Relaxed structures from a DFT study of N on O's site near the interface of SiO2 on the polar faces of GaN

They can include metastable forms and reference structures, such as a clean host or a free molecule. Learned potentials proposed many of the starting structures, and made any amorphous part.

A periodic cell (Ga79H6N76O72Si33, charge +1, net moment 2 μB), relaxed in HSE06:
266
Lattice="11.4786 0 0 -0.4415 11.4701 0 0.483 -0.349 25.1699" pbc="T T T"
N 2.31 8.844 0.439
N 8.458 7.212 0.519
N 4.599 11.115 0.619
N 9.389 4.187 0.701
N 3.228 5.728 0.721
N 0.126 6.481 0.729
N 5.411 8.011 0.699
N 1.896 0.455 0.845
N 6.255 4.879 0.751
N 10.717 9.565 0.824
N 7.724 10.351 0.848
N 10.317 1.188 0.907
N 7.204 1.925 0.904
N 1.016 3.466 0.853
N 4.116 2.719 0.975
Ga 4.077 9.349 1.233
Ga 8.019 5.432 1.273
Ga 1.89 7.059 1.278
Ga 10.26 7.739 1.264
Ga 7.197 8.55 1.341
Ga 1.035 10.086 1.322
Ga 6.765 0.116 1.399
Ga 3.723 0.883 1.367
Ga 8.983 2.434 1.44
Ga 2.768 3.991 1.445
Ga 11.129 4.736 1.373
Ga 5.003 6.198 1.38
Ga 0.569 1.7 1.501
Ga 5.885 3.184 1.532
Ga 9.46 10.889 1.497
N 10.256 7.774 3.245
N 4.096 9.316 3.225
N 3.683 0.887 3.338
N 11.152 4.722 3.324
N 8.065 5.494 3.257
N 4.991 6.254 3.316
N 1.905 7.045 3.252
N 7.193 8.535 3.285
N 1.027 10.067 3.279
N 6.758 0.119 3.352
N 0.588 1.674 3.418
N 8.958 2.437 3.389
N 5.874 3.189 3.442
N 2.771 3.976 3.374
N 9.423 10.843 3.416
Ga 0.125 6.521 3.906
Ga 8.512 7.258 3.938
Ga 5.417 8.046 3.927
Ga 2.353 8.813 3.933
Ga 10.747 9.539 3.947
Ga 1.915 0.374 3.967
Ga 10.294 1.168 4.024
Ga 7.198 1.9 4.012
Ga 4.09 2.678 4.005
Ga 1.004 3.471 3.998
Ga 9.38 4.239 3.965
Ga 6.322 4.995 3.982
Ga 3.222 5.768 3.951
Ga 7.642 10.313 3.974
Ga 4.549 11.077 3.964
N 1.901 0.375 5.917
N 7.182 1.911 5.946
N 1.003 3.457 5.928
N 9.378 4.24 5.913
N 6.312 4.997 5.926
N 3.235 5.758 5.894
N 0.134 6.517 5.876
N 8.513 7.271 5.899
N 5.432 8.044 5.896
N 2.357 8.822 5.892
N 10.754 9.551 5.897
N 7.643 10.317 5.926
N 4.553 11.083 5.925
N 10.293 1.158 5.968
N 4.085 2.688 5.952
Ga 3.658 0.888 6.549
Ga 8.947 2.447 6.535
Ga 11.154 4.726 6.527
Ga 1.913 7.032 6.5
Ga 10.278 7.784 6.532
Ga 9.422 10.814 6.54
Ga 6.764 0.123 6.562
Ga 0.601 1.667 6.561
Ga 5.866 3.212 6.552
Ga 2.757 3.989 6.55
Ga 8.061 5.503 6.588
Ga 4.991 6.265 6.567
Ga 7.196 8.54 6.564
Ga 4.119 9.304 6.569
Ga 1.022 10.074 6.567
N 1.936 7.036 8.428
N 6.775 0.13 8.518
N 3.652 0.893 8.501
N 0.615 1.66 8.518
N 8.932 2.446 8.463
N 5.854 3.22 8.5
N 2.728 4.002 8.491
N 11.148 4.707 8.471
N 4.998 6.262 8.53
N 10.272 7.788 8.487
N 7.209 8.547 8.529
N 4.136 9.305 8.546
N 1.025 10.082 8.543
N 9.444 10.803 8.491
N 8.042 5.5 8.553
Ga 10.277 1.165 9.006
Ga 0.168 6.511 8.993
Ga 7.175 1.939 9.12
Ga 4.059 2.721 9.051
Ga 9.381 4.213 9.124
Ga 2.341 8.786 9.129
Ga 4.557 11.125 9.108
Ga 1.916 0.385 9.209
Ga 0.986 3.453 9.171
Ga 6.275 4.976 9.232
Ga 3.224 5.764 9.166
Ga 8.521 7.274 9.188
Ga 5.474 8.015 9.191
Ga 10.757 9.535 9.192
Ga 7.683 10.332 9.156
N 10.245 1.177 10.886
N 3.997 2.752 10.937
N 0.232 6.513 10.862
N 7.137 1.948 11.069
N 9.365 4.199 11.067
N 3.236 5.759 11.091
N 2.383 8.795 11.081
N 7.751 10.361 11.106
N 4.545 11.144 11.093
N 0.91 3.425 11.196
N 8.521 7.262 11.169
N 5.498 8.044 11.213
N 10.803 9.479 11.235
N 1.938 0.397 11.273
N 6.227 4.95 11.251
Ga 4.142 9.333 11.437
Ga 11.114 4.835 11.592
Ga 10.358 7.593 11.644
Ga 6.808 0.152 11.681
Ga 3.755 1.037 11.703
Ga 0.451 1.573 11.666
Ga 8.932 2.406 11.652
Ga 5.731 3.112 11.704
Ga 9.549 10.899 11.66
Ga 2.727 3.992 11.774
Ga 8.03 5.444 11.766
Ga 1.905 6.993 11.767
Ga 4.922 6.265 11.938
Ga 7.283 8.613 11.868
Ga 1.104 10.026 11.896
O 10.651 6.026 13.057
O 10.952 0.299 13.176
O 4.898 2.05 13.194
H 2.734 3.931 13.306
H 1.697 6.941 13.285
O 6.653 -0.164 13.426
O 8.959 1.99 13.419
O 8.197 5.324 13.563
O 7.423 8.945 13.664
O 1.486 9.762 13.656
O 4.771 6.415 13.768
Si 9.83 0.917 14.233
Si 9.623 5.571 14.236
Si 7.084 10.359 14.376
Si 4.972 2.412 14.791
O 8.495 11.127 14.754
O 6.068 3.625 14.886
Si 2.406 9.492 14.92
O 10.139 4.241 14.975
O 3.116 8.054 14.995
O 3.57 10.619 14.963
Si 3.931 6.66 15.114
O 3.52 2.889 15.323
O 2.832 5.465 15.332
O 9.652 6.807 15.294
O 10.598 1.661 15.452
O 5.438 1.187 15.728
O 0.985 3.485 15.673
O 6.123 10.227 15.692
Si 10.897 3.184 15.92
Si 2.5 3.994 15.906
Si 4.769 11.07 15.963
O 7.404 5.804 16.063
Si 6.793 4.28 16.174
O 1.533 9.627 16.296
Si 8.544 6.914 16.446
O 4.815 6.764 16.515
O 7.906 3.251 16.719
O 8.213 8.495 16.677
O 10.447 9.968 16.735
O 5.64 4.422 17.311
Si 0.426 9.823 17.387
O 10.362 3.317 17.465
O 2.621 4.073 17.5
Si 9 9.675 17.452
O 4.274 10.794 17.482
O 8.054 10.947 17.69
Si 5.293 5.923 17.83
O 9.144 6.468 17.886
Si 8.838 3.171 18.046
N 0.496 8.239 18.341
O 0.82 10.882 18.523
O 6.615 6.413 18.678
O 8.601 1.791 18.84
Si 2.798 4.813 18.89
O 4.063 5.82 18.878
O 9.547 9.269 18.943
Si 4.891 -0.195 19.013
Si 8 0.307 19.007
O 8.377 4.34 19.081
Si 8.141 5.941 19.054
O 6.417 0.287 19.185
O 1.476 5.732 19.21
O 3.965 1.11 19.271
Si 1.015 7.156 19.735
O 2.967 3.636 19.948
O 4.041 10.012 19.979
Si 1.184 -0.092 20.097
O 2.251 8.054 20.175
O 1.662 1.425 20.321
Si 3.165 2.082 20.299
O 8.156 11.023 20.316
O 8.595 6.601 20.447
Si 9.471 10.108 20.35
O 10.701 11.133 20.543
O 11.217 7.055 20.686
Si 2.894 9.373 20.928
O 1.689 10.441 20.989
Si 9.734 7.325 21.325
O 9.509 8.92 21.42
O 4.014 2.176 21.652
O 5.338 0.017 22.368
O 3.238 8.867 22.418
Si 4.851 1.468 22.823
O 9.634 6.743 22.833
O 5.708 8.951 23.423
O 4.941 4.482 23.504
O 11.061 4.611 23.536
O 1.152 7.628 23.5
O 6.061 2.236 23.574
O 9.812 2.237 23.61
O 8.374 4.411 23.64
O 2.345 5.03 23.557
O 1.126 1.144 23.721
O 6.968 6.562 23.667
O 7.792 -0.258 23.81
O 4.267 6.91 23.814
O 8.319 8.634 23.814
Si 2.325 8.672 23.785
O 1.729 10.191 23.844
O 9.909 10.644 23.825
Ga 5.609 10.689 23.812
O 3.696 1.067 23.95
Si 9.805 3.771 24.049
Ga 6.617 4 23.976
Ga 0.788 5.882 23.956
Si 8.514 7.05 23.966
Ga 10.861 0.885 24.109
Si 3.789 5.372 24.099
Si 5.73 7.553 24.105
Si 2.334 0.269 24.262
Si 8.448 10.161 24.255
H 1.512 3.065 25.002
H 11.139 9.337 24.98
H 7.655 1.541 25.05
H 4.67 2.387 25.132

A periodic cell (Ga158H12N151O145Si66, charge +1, net moment 2 μB), relaxed in HSE06:
532
Lattice="11.0371 11.4701 0 -11.9201 11.4701 0 0.483 -0.349 25.1699" pbc="T T T"
N -9.178 8.859 0.448
N 2.305 8.857 0.44
N -3.025 7.221 0.521
N -3.467 18.689 0.514
N -6.888 11.123 0.618
N 4.59 11.129 0.621
N -2.097 4.2 0.708
N 3.221 5.741 0.721
N 0.12 6.494 0.732
N -6.073 8.022 0.702
N 5.407 8.024 0.698
N -2.542 15.665 0.704
N 2.779 17.212 0.726
N -0.326 17.96 0.726
N -0.768 9.576 0.827
N 1.447 11.938 0.845
N -5.675 16.36 0.75
N 5.806 16.362 0.756
N -1.214 21.046 0.833
N -1.169 1.202 0.914
N 1.007 3.48 0.859
N -3.761 10.359 0.852
N 7.715 10.366 0.855
N -10.033 11.94 0.858
N -1.611 12.668 0.911
N -4.726 13.404 0.906
N 6.754 13.408 0.909
N 0.565 14.947 0.855
N -7.813 14.2 0.973
N 3.667 14.202 0.979
Ga -7.412 9.359 1.232
Ga 4.073 9.361 1.23
Ga -3.468 5.444 1.276
Ga 1.884 7.072 1.278
Ga -1.226 7.751 1.266
Ga -4.289 8.559 1.342
Ga 7.196 8.559 1.333
Ga -10.454 10.098 1.326
Ga 1.03 10.098 1.321
Ga -3.91 16.915 1.268
Ga 1.436 18.542 1.273
Ga -1.669 19.217 1.26
Ga -2.503 2.446 1.444
Ga 2.762 4.002 1.443
Ga -0.357 4.75 1.376
Ga 4.997 6.212 1.378
Ga -5.165 11.594 1.396
Ga 6.315 11.598 1.401
Ga -8.205 12.363 1.364
Ga 3.274 12.366 1.368
Ga -2.947 13.914 1.442
Ga 2.318 15.475 1.445
Ga -0.801 16.219 1.369
Ga 4.552 17.681 1.381
Ga 0.56 1.713 1.506
Ga -2.027 10.899 1.499
Ga 9.452 10.901 1.499
Ga 0.119 13.182 1.501
Ga -6.044 14.665 1.531
Ga 5.435 14.667 1.535
N -1.231 7.785 3.248
N -7.392 9.326 3.227
N 4.088 9.327 3.225
N -1.674 19.254 3.247
N -0.335 4.734 3.327
N -3.423 5.506 3.261
N -6.497 6.265 3.319
N 4.982 6.265 3.316
N 1.896 7.056 3.254
N -4.294 8.545 3.287
N 7.185 8.545 3.283
N 1.019 10.078 3.28
N -8.246 12.369 3.339
N 3.232 12.369 3.34
N -0.778 16.202 3.324
N -3.865 16.975 3.256
N 1.452 18.526 3.253
N 0.576 21.549 3.285
N 0.579 1.687 3.424
N -2.53 2.449 3.394
N 2.763 3.987 3.374
N -2.065 10.854 3.419
N 9.414 10.855 3.421
N -5.172 11.599 3.352
N 6.307 11.601 3.355
N 0.138 13.155 3.419
N -2.972 13.917 3.392
N -6.056 14.67 3.442
N 5.423 14.671 3.446
N 2.32 15.457 3.375
Ga 0.117 6.532 3.908
Ga -2.976 7.27 3.941
Ga -6.071 8.058 3.928
Ga 5.411 8.058 3.925
Ga -9.135 8.824 3.934
Ga 2.346 8.825 3.934
Ga -0.739 9.55 3.948
Ga -0.326 18.001 3.905
Ga -3.417 18.739 3.938
Ga -1.182 21.019 3.948
Ga -1.194 1.179 4.027
Ga 0.997 3.482 4.001
Ga -2.107 4.25 3.968
Ga -5.167 5.007 3.985
Ga 3.214 5.779 3.952
Ga -3.846 10.324 3.975
Ga 7.633 10.323 3.974
Ga -6.939 11.087 3.965
Ga 4.54 11.088 3.966
Ga -10.013 11.855 3.968
Ga 1.465 11.855 3.968
Ga -1.636 12.649 4.025
Ga -4.733 13.38 4.012
Ga 6.747 13.381 4.015
Ga -7.84 14.158 4.005
Ga 3.638 14.16 4.006
Ga 0.553 14.952 3.998
Ga -2.55 15.72 3.964
Ga -5.607 16.476 3.981
Ga 2.769 17.25 3.951
N 0.995 3.467 5.93
N -2.11 4.251 5.916
N -5.176 5.008 5.929
N 3.226 5.768 5.896
N 0.125 6.527 5.878
N -2.975 7.281 5.902
N -6.056 8.054 5.898
N 5.423 8.054 5.896
N -9.131 8.832 5.894
N 2.348 8.833 5.893
N -0.733 9.561 5.899
N -3.845 10.327 5.928
N 7.633 10.327 5.927
N -6.936 11.093 5.927
N 4.543 11.094 5.927
N -10.028 11.855 5.92
N 1.45 11.855 5.919
N -4.748 13.39 5.946
N 6.731 13.391 5.948
N 0.552 14.937 5.928
N -2.553 15.72 5.914
N -5.618 16.477 5.927
N 2.784 17.239 5.896
N -0.318 17.997 5.877
N -3.418 18.751 5.9
N -1.176 21.03 5.9
N -1.637 12.638 5.97
N 9.842 12.638 5.972
N -7.845 14.168 5.954
N 3.633 14.168 5.954
Ga -0.333 4.736 6.53
Ga 1.904 7.042 6.503
Ga -1.21 7.795 6.535
Ga -2.066 10.824 6.543
Ga 9.413 10.823 6.543
Ga -2.983 13.927 6.535
Ga 8.496 13.928 6.537
Ga -0.776 16.207 6.528
Ga 1.461 18.512 6.503
Ga -1.653 19.264 6.535
Ga 0.593 1.676 6.564
Ga 2.748 3.999 6.554
Ga -3.427 5.514 6.591
Ga 4.982 6.275 6.569
Ga -4.293 8.551 6.567
Ga 7.187 8.55 6.567
Ga -7.37 9.314 6.572
Ga 4.11 9.314 6.571
Ga 1.013 10.085 6.57
Ga -5.167 11.603 6.565
Ga 6.313 11.603 6.565
Ga -8.272 12.367 6.553
Ga 3.207 12.368 6.552
Ga 0.15 13.147 6.563
Ga -6.064 14.692 6.553
Ga 5.415 14.692 6.554
Ga 2.306 15.47 6.552
Ga -3.87 16.983 6.59
Ga 4.539 17.746 6.57
Ga 0.571 21.554 6.571
N 1.926 7.046 8.43
N 1.483 18.516 8.43
N 0.606 1.669 8.52
N 2.717 4.012 8.495
N -0.34 4.716 8.474
N 4.987 6.272 8.532
N -1.217 7.799 8.489
N -4.282 8.557 8.531
N 7.197 8.557 8.531
N -7.354 9.314 8.547
N 4.126 9.316 8.547
N 1.014 10.092 8.546
N -2.046 10.812 8.492
N 9.433 10.811 8.493
N -5.157 11.609 8.521
N 6.323 11.609 8.521
N -8.279 12.372 8.504
N 3.2 12.373 8.503
N 0.163 13.14 8.52
N -3 13.925 8.463
N 8.479 13.927 8.464
N -6.077 14.7 8.501
N 5.402 14.7 8.501
N 2.275 15.482 8.492
N -0.783 16.187 8.471
N 4.546 17.743 8.533
N -1.66 19.268 8.489
N 0.572 21.562 8.547
N -3.447 5.51 8.554
N -3.89 16.98 8.554
Ga 0.158 6.52 8.995
Ga -1.654 12.644 9.008
Ga 9.826 12.644 9.007
Ga -0.285 17.991 8.996
Ga -2.108 4.223 9.126
Ga 2.331 8.796 9.132
Ga -6.934 11.133 9.115
Ga 4.547 11.135 9.114
Ga -4.757 13.419 9.123
Ga 6.722 13.419 9.123
Ga -7.872 14.199 9.055
Ga 3.607 14.201 9.053
Ga -2.55 15.691 9.124
Ga 1.888 20.266 9.136
Ga 0.975 3.46 9.179
Ga 3.213 5.773 9.17
Ga -2.969 7.284 9.191
Ga -6.018 8.026 9.198
Ga 5.463 8.024 9.195
Ga -0.733 9.545 9.197
Ga -3.807 10.341 9.159
Ga 7.673 10.341 9.16
Ga -10.015 11.864 9.219
Ga 1.464 11.866 9.213
Ga 0.533 14.934 9.174
Ga -5.657 16.455 9.236
Ga 5.822 16.456 9.234
Ga 2.771 17.244 9.17
Ga -3.41 18.753 9.193
Ga -1.174 21.014 9.2
N 0.222 6.521 10.862
N -1.686 12.655 10.887
N 9.792 12.656 10.883
N -7.934 14.229 10.941
N 3.545 14.232 10.938
N -0.223 17.991 10.863
N -2.124 4.209 11.067
N 3.226 5.768 11.094
N 2.373 8.805 11.083
N -3.738 10.37 11.106
N 7.74 10.37 11.109
N -6.946 11.15 11.098
N 4.534 11.154 11.098
N -4.796 13.427 11.071
N 6.683 13.427 11.072
N -2.567 15.676 11.063
N 2.784 17.237 11.094
N 1.93 20.271 11.085
N 0.897 3.431 11.203
N -2.969 7.273 11.17
N -5.994 8.053 11.219
N 5.485 8.052 11.216
N -0.687 9.488 11.237
N 0.456 14.904 11.196
N 5.776 16.428 11.249
N -3.412 18.74 11.172
N -1.13 20.957 11.241
N -9.992 11.875 11.277
N 1.487 11.877 11.277
N -5.707 16.428 11.253
Ga 4.131 9.343 11.444
Ga -7.352 9.34 11.456
Ga -0.375 4.843 11.595
Ga -1.131 7.6 11.648
Ga -0.82 16.314 11.595
Ga 0.435 1.574 11.686
Ga -1.942 10.907 11.666
Ga 9.54 10.909 11.662
Ga -5.124 11.63 11.683
Ga 6.358 11.632 11.688
Ga -8.176 12.515 11.717
Ga 3.305 12.52 11.713
Ga -0.003 13.053 11.67
Ga -3 13.885 11.655
Ga 8.48 13.885 11.651
Ga -6.202 14.589 11.711
Ga 5.278 14.592 11.709
Ga -1.574 19.069 11.657
Ga 2.715 3.999 11.777
Ga -3.46 5.454 11.765
Ga 1.894 7.002 11.769
Ga 2.273 15.472 11.778
Ga -3.902 16.92 11.766
Ga 1.45 18.471 11.773
Ga 4.91 6.273 11.948
Ga -4.208 8.623 11.873
Ga 7.271 8.622 11.874
Ga 1.093 10.036 11.899
Ga 4.47 17.74 11.946
Ga 0.653 21.504 11.915
O -0.841 6.044 13.054
O -1.294 17.504 13.053
O -0.984 11.774 13.18
O 10.521 11.805 13.168
O -7.04 13.521 13.197
O 4.439 13.535 13.198
H 2.726 3.945 13.309
H 1.683 6.953 13.286
H 2.276 15.398 13.308
H 1.23 18.408 13.287
O -5.279 11.318 13.426
O 6.203 11.316 13.432
O -2.975 13.466 13.419
O 8.509 13.469 13.416
O -3.291 5.338 13.56
O -3.736 16.772 13.557
O 7.397 8.95 13.667
O -4.065 8.96 13.666
O -10.002 9.769 13.661
O 1.479 9.77 13.657
O 4.761 6.423 13.777
O 4.342 17.853 13.772
Si -1.866 5.585 14.236
Si -2.104 12.397 14.24
Si 9.388 12.402 14.231
Si -2.317 17.042 14.239
Si -4.414 10.371 14.383
Si 7.08 10.369 14.382
O 8.504 11.127 14.723
O -3.001 11.14 14.761
Si -6.963 13.878 14.799
Si 4.511 13.904 14.798
Si 2.401 9.5 14.921
O -5.867 15.092 14.885
O 5.614 15.111 14.884
O 2.708 19.54 14.922
O -1.344 4.256 14.967
O 3.104 8.058 14.996
Si -9.106 9.486 14.95
O -7.943 10.628 14.986
O 3.569 10.622 14.954
O -1.784 15.716 14.971
Si 3.92 6.665 15.126
Si 3.482 18.137 15.105
O 2.82 5.469 15.33
O -1.835 6.824 15.29
O -8.415 14.364 15.321
O 3.063 14.383 15.33
O 2.372 16.95 15.312
O -2.306 18.283 15.28
O -0.897 1.679 15.452
O -1.33 13.142 15.452
O 0.973 3.499 15.666
O -5.379 10.233 15.691
O 6.12 10.254 15.7
O -6.5 12.655 15.735
O 4.977 12.674 15.726
O 0.535 14.963 15.691
Si -0.592 3.199 15.92
Si 2.488 3.998 15.909
Si -1.032 14.666 15.93
Si 2.045 15.493 15.924
Si -6.741 11.067 15.979
Si 4.758 11.086 15.962
O -4.555 17.286 16.045
O -4.082 5.821 16.053
Si -5.146 15.76 16.172
Si 6.34 15.768 16.173
O 1.526 9.64 16.294
O 1.072 21.023 16.304
Si -2.945 6.928 16.444
Si -3.405 18.392 16.444
O -6.68 6.766 16.512
O 4.787 6.768 16.535
O -3.271 8.51 16.674
O 8.178 8.496 16.671
O -1.038 9.982 16.733
O -4.027 14.739 16.721
O 7.459 14.742 16.707
O -1.435 21.32 16.862
O -6.303 15.893 17.306
O 5.194 15.907 17.314
Si 0.419 9.835 17.386
O -1.127 3.343 17.462
O 2.606 4.079 17.5
Si 9.01 9.629 17.495
Si -2.485 9.688 17.453
O -7.206 10.789 17.501
O 4.244 10.813 17.474
O -1.576 14.789 17.471
O 2.182 15.588 17.509
Si 0.037 21.047 17.512
O -3.434 10.955 17.694
O 8.102 10.956 17.685
Si 5.279 5.918 17.846
Si 4.83 17.404 17.837
O -2.341 6.482 17.881
O -2.811 17.913 17.869
Si -2.652 3.184 18.04
Si -3.102 14.655 18.054
N 0.49 8.248 18.336
O 0.077 19.627 18.312
O -10.588 10.784 18.53
O 0.816 10.89 18.522
O -4.869 6.43 18.669
O 6.596 6.405 18.695
O -3.342 13.268 18.837
O 8.143 13.278 18.826
Si 2.781 4.801 18.901
O 4.052 5.801 18.897
O -1.93 9.281 18.942
Si 2.311 16.346 18.908
O 3.622 17.305 18.896
Si -3.349 5.955 19.047
O 9.362 9.184 19.016
Si -7.047 11.264 19.037
Si 4.45 11.297 19.003
Si -3.937 11.784 19.012
Si 7.576 11.777 18.992
O -3.112 4.355 19.075
O 5.983 11.751 19.146
O -3.564 15.811 19.099
Si -3.786 17.419 19.067
O 1.466 5.738 19.214
O -5.514 11.744 19.202
O 1.016 17.262 19.207
O -7.947 12.59 19.282
O 3.537 12.609 19.273
Si 0.54 18.758 19.601
Si 1.011 7.166 19.731
O 2.499 15.136 19.943
O 2.92 3.618 19.953
O -7.453 10.018 20.011
O 4.034 10.035 19.973
Si -10.735 11.311 20.06
Si 0.742 11.392 20.095
O 2.248 8.068 20.164
O 1.635 1.381 20.287
Si -2.008 10.122 20.349
O -3.322 11.035 20.318
O 8.147 11.072 20.338
O 1.225 12.906 20.313
Si -8.799 13.526 20.297
Si 2.72 13.588 20.286
O 1.817 19.497 20.252
O -2.887 6.615 20.441
Si 9.424 10.09 20.363
O -0.778 11.146 20.543
O 10.689 11.081 20.488
O -3.326 18.075 20.457
O -0.263 7.071 20.686
O -0.7 18.591 20.651
Si -8.614 9.354 20.947
Si 2.89 9.388 20.919
O -9.798 10.448 21.044
O 1.681 10.45 20.989
Si -1.75 7.338 21.319
Si -2.161 18.823 21.299
O -1.971 8.932 21.42
O -2.454 20.407 21.475
O 3.564 13.672 21.649
O -7.966 13.638 21.669
O 3.23 8.874 22.409
O -6.563 11.509 22.355
O 4.881 11.505 22.369
O -8.237 8.921 22.471
O -1.85 6.751 22.828
Si -7.091 12.942 22.816
Si 4.398 12.96 22.818
O -2.279 18.229 22.824
O -5.749 8.959 23.426
O 5.695 8.969 23.427
O 4.936 4.51 23.495
O -0.424 4.623 23.546
O 1.145 7.645 23.505
O 4.488 15.955 23.514
O -0.864 16.077 23.547
O 0.691 19.115 23.525
O -1.677 2.249 23.62
O -3.111 4.425 23.648
O 2.338 5.05 23.558
O -5.892 13.725 23.576
O -2.126 13.711 23.617
O 5.614 13.718 23.574
O -3.557 15.887 23.642
O 1.893 16.508 23.572
O 1.122 1.181 23.747
O -4.513 6.57 23.672
O 6.965 6.575 23.663
O 0.674 12.623 23.724
O 4.261 6.931 23.82
O -3.152 8.641 23.818
O 8.3 8.645 23.837
Si 2.325 8.684 23.78
O 1.734 10.206 23.844
Ga -5.879 10.698 23.801
O -1.576 10.654 23.831
Ga 5.603 10.709 23.808
O 9.903 10.658 23.842
O -4.134 11.222 23.821
O 7.344 11.227 23.819
O 3.828 18.386 23.817
Si 1.856 20.168 23.792
O -9.821 10.199 23.881
O 3.243 12.562 23.95
Ga 0.331 17.367 23.937
Si -3.401 18.531 23.947
Ga 0.78 5.897 23.958
Si -2.967 7.057 23.965
O -8.223 12.505 23.958
Ga -5.316 15.483 23.97
Ga 6.167 15.481 23.978
Ga -0.624 0.898 24.111
Si -1.681 3.783 24.056
Si 3.783 5.392 24.098
Si -5.752 7.562 24.106
Si 5.73 7.568 24.103
Ga -1.07 12.365 24.111
Si -2.127 15.247 24.051
Si 3.339 16.855 24.102
Si -3.037 10.169 24.258
Si 8.441 10.175 24.259
Si -9.605 11.746 24.271
Si 1.887 11.755 24.261
H 1.499 3.071 25.008
H -0.347 9.347 24.983
H 1.062 14.55 25.003
H -0.785 20.818 24.989
H -4.272 13.02 25.053
H 7.206 13.024 25.055
H -7.25 13.866 25.129
H 4.223 13.87 25.135
